When LaCo6As4 in P-6m2 is calculated with r²SCAN, the volume is 14.1 Å3/atom. When monoclinic C$_{35}$H$_{27}$N$_{3}$O$_{2}$ in #5 is calculated with r2SCAN+rVV10, the O-site V$_{zz}$ is 16.2 ×10²¹ V/m², the asymmetry parameter of the electric field gradient at O is 0.75, the O quadrupolar coupling magnitude is 10.0 MHz and the highest nuclear quadrupole resonance frequency of oxygen is 2.76 MHz. When monoclinic tantalum nickel phosphide (Ta$_{2}$NiP) in #11 is calculated with r²SCAN, the bulk modulus B$_{0}$ is 249 GPa. When monoclinic Na$_{3}$NpGe$_{2}$Se$_{6}$ in #12 is calculated with r2SCAN+rVV10, the E$_{f}$ is -1.00 eV/atom. We ran r2SCAN+rVV10 shifted to the HSE06 gap on rhombohedral potassium lanthanum titanium sulfide (K$_{3}$La$_{3}$TiS$_{8}$) in #166 and found that its ordinary index n$_{o}$ at 589 nm (E ⊥ c) is 2.60 and its refractive index along the c axis at 589 nm is 2.27. We ran r²SCAN on trigonal Sc$_{3}$TiC$_{2}$Se$_{2}$ in #156 and found that its 450 nm reflectance is 36 %, its 550 nm reflectance is 41 %, its 633 nm reflectance is 42 % and its 650 nm reflectance is 42 %. We ran r²SCAN on La2Pd2Si in Immm and found that its C44 is 16.6 GPa, its C55 is 23.1 GPa and its C66 is 36.5 GPa. We ran r²SCAN on monoclinic calcium nickel boride (CaNi$_{2}$B$_{2}$) in #15 and found that its Ca-site V$_{zz}$ is 2.46 ×10²¹ V/m², its asymmetry parameter of the electric field gradient at Ca is 0.19, its Ca quadrupolar coupling magnitude is 2.43 MHz, its highest nuclear quadrupole resonance frequency of calcium is 0.519 MHz, its Ni-site V$_{zz}$ is 3.29 ×10²¹ V/m² and its asymmetry parameter of the electric field gradient at Ni is 0.52.